Simulation summary

According to hybrid DFT (HSE06), a barium substitutional on tin in Zn₂SnO₄ (dizinc stannate) (space group P4₁22) (remark: the host's gap may be too narrow) has a transition level above valence band (+1/-1) of 1.31 eV, a transition level below conduction band (+1/-1) of 2.00 eV, a transition level above valence band (-1/-2) of 1.70 eV and a transition level below conduction band (-1/-2) of 1.61 eV. According to r2SCAN on HSE06 geometries, a nitrogen substitutional on oxygen adjacent to a tin substitutional on hafnium in monoclinic hafnium dioxide (charge 0, spin 1/2, on the O site with 3 Hf at a mean 2.08 Å, about C1 symmetry, nucleus: O with 4 Hf at 2.13 to 2.25 Å, 2.98 Å from the atom with the most spin) (remark: this charge is never the stable one; in a test radical the isotropic part was over 25% off the all-electron value) has an isotropic ¹⁷O hyperfine coupling a of -5.22 MHz and an axial ¹⁷O hyperfine coupling b (A∥ = a + 2b) of -2.54 MHz. According to r2SCAN+rVV10 on rev-vdW-DF2 geometries, an ordered monolayer of the phosphonic acid C18H39O3P (R-PO(OH)2 → RPO3H* + ½ H2, R = octadecyl) on bare W(110) (4.72 molecules per nm², 1 per cell) (remark: this kind of calculation missed its lab check; such changes were mostly too negative) has a change in work function on coating of -3.25 eV. At the r2SCAN molecular dynamics level, the recoil ejection of O from the surface of fluorinated anatase TiO2(101), with 5.2 terminal F and 5.2 bridging F per nm² (kick along the outward normal to the O atom, which has 3 O-Ti bonds to the surface and lies 1.99 Å below the highest atom, 1.16 nm² cell at 0 K, one trajectory after a recoil of 11.64 eV) shows a greatest force pulling the O back of 7.95 eV/Å, a rise of the O at the greatest force of 1.42 Å, an angle of its flight from the normal (as the O comes clear) of 18 degrees, a kinetic energy of its lateral motion (as the O comes clear) of 0.02 eV, a kinetic energy of the slab (as the O comes clear) of 1.18 eV and a largest displacement in the slab (as the O comes clear) of 1.03 Å.